First-principles data

Crystal, Case, Theory, Remark, Result
N on O's site in amorphous In-Ga-Zn oxide (In:Ga:Zn = 3:1:2), "at an O site originally bonded to Ga at 1.85 Å, Zn at 2.02 Å, Zn at 2.05 Å, In at 2.11 Å", DD-PBE0, "a learned potential made the glass; not checked against measurements, and a related check on crystals missed; one site in one model", "reaction energy Er for occupying the vacant O site from ½N₂ (charge state going from 0 to -1, electron chemical potential at the CBM, negative if downhill) 0.70 eV; reaction energy Er for occupying the vacant O site from ½N₂ (charge state going from +2 to -1, electron chemical potential at the CBM, negative if downhill) 0.64 eV"
Cl on O's site in amorphous Ga-Zn oxide (Ga:Zn = 1:1), "at an O site originally bonded to Ga at 1.92 Å, Ga at 1.96 Å, Zn at 2.00 Å, Zn at 2.21 Å", r²SCAN, a learned potential made the glass; not checked against measurements; one site in one model, "reaction energy Er for occupying the vacant O site from ½Cl₂ (charge state going from 0 to +1, electron chemical potential at the CBM, negative if downhill) -2.95 eV; reaction energy Er for occupying the vacant O site from ½Cl₂ (charge state going from +2 to +1, electron chemical potential at the CBM, negative if downhill) -3.28 eV"
nitrogen incorporated in place of oxygen in the amorphous InGaZnO₄ network, where the host O had one 1.82 Å bond to Ga and two bonds to In of 2.10 and 2.11 Å, r²SCAN, "a learned potential made the glass; not checked against measurements, and a related check on crystals missed; one site in one model; in a larger cell the conduction band may take its electrons", "reaction energy Er for occupying the vacant O site from ½N₂ (charge state going from 0 to -1, electron chemical potential at the CBM, negative if downhill) 0.90 eV; reaction energy Er for occupying the vacant O site from ½N₂ (charge state going from +2 to -1, electron chemical potential at the CBM, negative if downhill) 1.16 eV"
substitutional fluorine impurity (F_O) in an amorphous oxide of In and Zn in the atomic ratio 1:3, "site: O, original coordination: 4 Zn (1.96, 1.96, 2.00, 2.05 Å)", HSE, a learned potential made the glass; not checked against measurements; one site in one model, "reaction energy Er for occupying the vacant O site from ½F₂ (charge state going from 0 to +1, electron chemical potential at the CBM, negative if downhill) -4.87 eV; reaction energy Er for occupying the vacant O site from ½F₂ (charge state going from +2 to +1, electron chemical potential at the CBM, negative if downhill) -4.89 eV"
F on O's site in amorphous In-Zn oxide (In:Zn = 1:5), "at an O site originally bonded to Zn at 1.93 Å, Zn at 1.99 Å, Zn at 2.04 Å, Zn at 2.07 Å", r²SCAN, a learned potential made the glass; not checked against measurements; one site in one model, "reaction energy Er for occupying the vacant O site from ½F₂ (charge state going from 0 to +1, electron chemical potential at the CBM, negative if downhill) -5.23 eV; reaction energy Er for occupying the vacant O site from ½F₂ (charge state going from +2 to +1, electron chemical potential at the CBM, negative if downhill) -3.99 eV"
F on O's site in amorphous In-Ga-Zn oxide (In:Ga:Zn = 2:1:2), "at an O site originally bonded to Ga at 1.82 Å, Ga at 1.85 Å, Zn at 1.98 Å", HSE06 (relaxed in HSE06), a learned potential made the glass; not checked against measurements; one site in one model, "reaction energy Er for occupying the vacant O site from ½F₂ (charge state going from 0 to +1, electron chemical potential at the CBM, negative if downhill) -4.57 eV; reaction energy Er for occupying the vacant O site from ½F₂ (charge state going from +2 to +1, electron chemical potential at the CBM, negative if downhill) -4.10 eV"
N on O's site in amorphous In-Ga-Zn oxide (In:Ga:Zn = 3:2:1), "at an O site originally bonded to Ga at 1.89 Å, Zn at 1.94 Å, In at 2.18 Å, In at 2.49 Å", DD-PBE0, "a learned potential made the glass; not checked against measurements, and a related check on crystals missed; one site in one model", "reaction energy Er for occupying the vacant O site from ½N₂ (charge state going from 0 to -1, electron chemical potential at the CBM, negative if downhill) -0.43 eV; reaction energy Er for occupying the vacant O site from ½N₂ (charge state going from +2 to -1, electron chemical potential at the CBM, negative if downhill) -1.20 eV"
chlorine substituting for oxygen in amorphous indium gallium zinc oxide (In:Ga:Zn = 2:3:1), O site originally coordinated by two Ga at 1.84 and 1.87 Å and one In at 2.07 Å, r²SCAN, a learned potential made the glass; not checked against measurements; one site in one model, "reaction energy Er for occupying the vacant O site from ½Cl₂ (charge state going from 0 to +1, electron chemical potential at the CBM, negative if downhill) -1.15 eV; reaction energy Er for occupying the vacant O site from ½Cl₂ (charge state going from +2 to +1, electron chemical potential at the CBM, negative if downhill) -2.24 eV"
substitutional nitrogen impurity (N_O) in an amorphous oxide of In and Ga in the atomic ratio 3:1, "original O-site coordination: 1 Ga + 3 In at 1.85, 2.17, 2.31 and 2.32 Å, respectively", HISS, "a learned potential made the glass; not checked against measurements, and a related check on crystals missed; one site in one model", "reaction energy Er for occupying the vacant O site from ½N₂ (charge state going from 0 to -1, electron chemical potential at the CBM, negative if downhill) -0.47 eV; reaction energy Er for occupying the vacant O site from ½N₂ (charge state going from +2 to -1, electron chemical potential at the CBM, negative if downhill) -1.17 eV"
substitutional chlorine impurity (Cl_O) in an amorphous oxide of In and Zn in the atomic ratio 2:1, "O site, d(O–Zn) = 2.07, 2.10 Å and d(O–In) = 2.17, 2.32 Å in the pristine structure", r²SCAN, a learned potential made the glass; not checked against measurements; one site in one model, "reaction energy Er for occupying the vacant O site from ½Cl₂ (charge state going from +2 to +1, electron chemical potential at the CBM, negative if downhill) -1.82 eV"
fluorine substituting for oxygen in amorphous indium gallium zinc oxide (In:Ga:Zn = 1:2:1), O site originally coordinated by two Ga at 1.82 and 1.90 Å and one In at 2.20 Å, r²SCAN, a learned potential made the glass; not checked against measurements; one site in one model, "reaction energy Er for occupying the vacant O site from ½F₂ (charge state going from 0 to +1, electron chemical potential at the CBM, negative if downhill) -4.71 eV; reaction energy Er for occupying the vacant O site from ½F₂ (charge state going from +2 to +1, electron chemical potential at the CBM, negative if downhill) -4.29 eV"
nitrogen substituting for oxygen in amorphous indium gallium zinc oxide (In:Ga:Zn = 10:1:1), "site: O, original coordination: 4 In (2.11, 2.18, 2.20, 2.44 Å)", HSE, "a learned potential made the glass; not checked against measurements, and a related check on crystals missed; one site in one model", "reaction energy Er for occupying the vacant O site from ½N₂ (charge state going from 0 to -1, electron chemical potential at the CBM, negative if downhill) 1.04 eV; reaction energy Er for occupying the vacant O site from ½N₂ (charge state going from +2 to -1, electron chemical potential at the CBM, negative if downhill) 1.65 eV"